NF₃ on clean GaN(101̄0) (coverage 1.01 per nm², reacted: split into N2 (with N from the surface, on Ga) and 3 × F (on Ga), 3 F-N bonds opened) was studied in HSE06-D3//r²SCAN+rVV10 (remark: not checked against measurements; other products may be lower), where its reactive adsorption energy from the gas (negative if exothermic) equals -9.75 eV.